Computed values

1. Σ3 (110) twist boundary in copper with carbon replacing the host atom at the compressed site: DFT (r2SCAN) segregation energy per defect -0.69 eV, GB energy 0.41 J m⁻², excess volume per unit grain boundary area 0.444 Å, resistance-area product 0.507 fΩ m²
2. a Σ19(331) grain boundary in Ir with O in hole 1: HSE06 (our DFT code, on a learned potential's structure, mesh ang: 24) segregation energy per defect -2.41 eV, GB energy -0.64 J m⁻²
3. Rh Σ11(113) GB with S substituted at its most open site: LDA (VASP, on a learned potential's structure, mesh ang: 32) segregation energy per defect -0.91 eV, GB energy -0.67 J m⁻²
4. Σ13(320) grain boundary in Ir with substitutional Cl at the loose site: PET-MAD (a learned potential) segregation energy per defect -2.52 eV, excess volume per unit grain boundary area 1.18 Å
5. second configuration of the Cu Σ19(331) GB with interstitial O at site 1: DFT (r2SCAN) segregation energy per defect -0.88 eV, GB energy 0.62 J m⁻², excess volume per unit grain boundary area 0.394 Å, resistance-area product 0.559 fΩ m²
6. Σ13(510) grain boundary in molybdenum with carbon segregated to interstitial site 1: PET-MAD (a learned potential) segregation energy per defect -2.19 eV, GB energy 0.3 J m⁻², excess volume per unit grain boundary area 0.277 Å
7. a (11-23) grain boundary in Ru with S in hole 2 and S for its tight atom: DFT (r2SCAN) segregation energy per defect -1.73 eV, GB energy -0.14 J m⁻², excess volume per unit grain boundary area 1.11 Å, resistance-area product 0.938 fΩ m²
8. Σ5(310) copper grain boundary with the atom at its most crowded site removed: DFT (r2SCAN) segregation energy per defect -0.452 eV, GB energy 1.543 J m⁻², excess volume per unit grain boundary area 0.461 Å, resistance-area product 0.164 fΩ m²